DFT results

With r2SCAN, for the best-conducting or the mean polarisation, we obtain for Nb₂BTe₂ [P3̄m1] (wavelength: 633, thickness: 10) a lowest plasmon energy (best-conducting or mean polarization) of 19.35 eV.